DFT results

## ordered Cd0.5Zn0.5SnSb2 (I-4, tetragonal)
SevenNet-l3i5 (machine-learned potential) results
single-crystal elastic constant C44: 11.34 GPa
Hill-averaged Poisson ratio: 0.386
longitudinal wave velocity of the polycrystalline aggregate: 3.055 km s⁻¹
polycrystalline transverse sound velocity: 1.319 km s⁻¹
elastic-constant Debye temperature TD: 136.3 K

## ordered Cd0.2Zn0.8S0.8Te0.2 (R3m, rhombohedral)
DFT (PBEsol) results
single-crystal elastic constant C44: 22.36 GPa
Hill-averaged Poisson ratio: 0.319
longitudinal wave velocity of the polycrystalline aggregate: 4.628 km s⁻¹
polycrystalline transverse sound velocity: 2.384 km s⁻¹
elastic-constant Debye temperature TD: 283.9 K

## Be2SrAs2 (P-3m1)
PET-MAD-S 1.6 (machine-learned potential) results
single-crystal elastic constant C44: 34.71 GPa
Hill-averaged Poisson ratio: 0.235
longitudinal wave velocity of the polycrystalline aggregate: 5.234 km s⁻¹
polycrystalline transverse sound velocity: 3.081 km s⁻¹
elastic-constant Debye temperature TD: 380.1 K

## RbBe4As3 (P4/mmm, tetragonal)
MACE-MPA-0+D3(BJ) (machine-learned potential) results
single-crystal elastic constant C44: 32.68 GPa
Hill-averaged Poisson ratio: 0.230
longitudinal wave velocity of the polycrystalline aggregate: 4.609 km s⁻¹
polycrystalline transverse sound velocity: 2.730 km s⁻¹
elastic-constant Debye temperature TD: 349.3 K

## Ta2W3Mo2 (R-3m, rhombohedral)
EAM (force field) results
single-crystal elastic constant C44: 112.5 GPa
Hill-averaged Poisson ratio: 0.303
longitudinal wave velocity of the polycrystalline aggregate: 5.070 km s⁻¹
polycrystalline transverse sound velocity: 2.697 km s⁻¹
elastic-constant Debye temperature TD: 353.5 K

## ordered In0.25Ga0.5Al0.25 (R-3m, rhombohedral)
DFT (PBEsol) results
single-crystal elastic constant C44: -1.24 GPa
Drude ħω_p (rms average over x, y and z): 10.49 eV
in-plane Drude plasma frequency: 10.39 eV
ħω_p,c: 10.69 eV
direction-averaged resistivity scaling figure of merit (ρ0λ): 6.388 10⁻¹⁶ Ω m²
(ρλ)_ab: 6.578 10⁻¹⁶ Ω m²

## Ga7P4Sb3 (R3m, rhombohedral)
DFT (PBEsol) results
single-crystal elastic constant C44: 34.51 GPa
Hill-averaged Poisson ratio: 0.263
Vickers hardness HV from an empirical formula: 5.577 GPa
longitudinal wave velocity of the polycrystalline aggregate: 4.830 km s⁻¹
polycrystalline transverse sound velocity: 2.741 km s⁻¹
elastic-constant Debye temperature TD: 316.4 K

## Ti3Te2Se (R32, rhombohedral)
PET-OMat-S (machine-learned potential) results
single-crystal elastic constant C44: 87.54 GPa
Hill-averaged Poisson ratio: 0.227
longitudinal wave velocity of the polycrystalline aggregate: 5.261 km s⁻¹
polycrystalline transverse sound velocity: 3.127 km s⁻¹
elastic-constant Debye temperature TD: 379.2 K